MnV2Se2S2 in C2/m / r²SCAN shifted to the HSE06 gap / real part of the refractive index at 589 nm with the electric field 36° off the a axis: 3.59 / index of refraction along b at a wavelength of 589 nm: 3.85 / refractive index n for 589 nm light polarised at 12° to the c axis: 3.99
BaScCo4P4 in P4/mmm / DFT-r2SCAN / Im ε_inter at ħω = 0.5 eV: 41 / Im ε_inter at ħω = 0.75 eV: 39 / Im ε_inter at ħω = 1 eV: 29 / Im ε_inter at ħω = 1.25 eV: 20 / Im ε_inter at ħω = 1.5 eV: 15 / Im ε_inter at ħω = 2 eV: 11
Ba2LuO4 in I4/mmm / DFT-r2SCAN / occupation n_5p per Ba atom: 5.9 / centroid of the occupied Ba 5p PDOS (EF = 0): -10.90 eV / occupation n_5d per Lu atom: 1.5 / centroid of the occupied Lu 5d PDOS (EF = 0): -2.32 eV / occupation n_4f per Lu atom: 13.9 / centroid of the occupied Lu 4f PDOS (EF = 0): -2.14 eV
Ba3Bi2(PO4)4 in C2/c / DFT-r2SCAN / average Ba Bader charge: 1.71 e / average Bi Bader charge: 2.05 e / average P Bader charge: 3.85 e / average O Bader charge: -1.54 e
RhPdB in C2/m / DFT-r2SCAN / Vzz(B): -0.32 ×10²¹ V/m² / asymmetry parameter of the electric field gradient at B: 0.32 / B quadrupolar coupling constant CQ (absolute value): 0.315 MHz / highest pure quadrupole resonance frequency of boron: 0.160 MHz
MgAu3Zn3 in R-3 / DFT-r2SCAN / stiffness coefficient c11: 138 GPa / stiffness coefficient c12: 75.9 GPa / stiffness coefficient c13: 85.6 GPa / stiffness coefficient c33: 166 GPa / stiffness coefficient c44: 38.3 GPa / stiffness coefficient c14: 0.3 GPa
SnF2 in C2/m / r²SCAN+rVV10 / energy above the convex hull: 46 meV atom⁻¹ / cohesive energy: 4.15 eV/atom / crystallographic density Dx: 5.03 g/cm3 / formation energy per atom including spin-orbit coupling: -2.389 eV/atom [lab value: SnF2 (C2/c): cohesive energy 3.81 eV per atom (heats of formation), formation enthalpy -648.5 kJ/mol (298.15 K); SnF2 (monoclinic, C2/c): density 4.875 g/cm³ (single crystal, 293 K, X-ray)]
In2GaCrO6 in R3 / r²SCAN+U / occupation n_5s per In atom: 0.5 / DOS-weighted average of E − E_VBM over occupied In 5s states: -5.43 eV / occupation n_5p per In atom: 0.7 / DOS-weighted average of E − E_VBM over occupied In 5p states: -3.83 eV / occupation n_4s per Ga atom: 0.5 / DOS-weighted average of E − E_VBM over occupied Ga 4s states: -6.50 eV